Calculated properties

Crystal, Symmetry, Case, Theory, Result
PtV2S6, C2/m, -, PBEsol+DMFT, largest lasting moment of a d shell in the paramagnet 0.076 μB; largest instantaneous moment of a d shell 1.750 μB; mass enhancement of the quasiparticles 1.064
Hf3TiC2S2, P-3m1, P-3m1 order with 20% unlike pairs, PET-MAD-S 1.6 (machine-learned potential), bulk modulus 160 GPa
PuB12, Fm-3m, +3% uniaxial strain along [001], MACE-MPA-0 (machine-learned potential), volume 8 Å³ per atom
CsNa2Sb, R-3m, -, PET-OMat-S (machine-learned potential), bulk modulus 10 GPa
ZrCoNiZn, F222, -, MS0, computed band gap 0.0 eV
CrGe2F6, P-1, -, revPBE0, computed band gap 4.3 eV
Cd3SnSe3Te, Amm2, -, WC, formation energy -0.4 eV per atom
Hf2OCl5, I4/mmm, -2% biaxial strain in the (001) plane, hybrid DFT (HSE06), density of states within about 0.2 eV of the Fermi level 0.227 states/eV per atom
Cd7BeS6Se2, P3m1, +2% biaxial strain in the (11-20) plane, TASK, mean electron effective mass 0.22 electron masses
Cu4Zn2SiGeS8, Amm2, -, DFT (LDA), hole mass (harmonic mean over directions) 0.376 m_e
CuNb, Pm-3m, -, DFT (r2SCAN), density of states within about 0.2 eV of the Fermi level 0.552 states/eV per atom; mean Fermi velocity 4.104 10⁵ m/s
CdLa2MnO6, R3, R3 order with 57% unlike pairs, r2SCAN+rVV10, mean electron effective mass 1.39 electron masses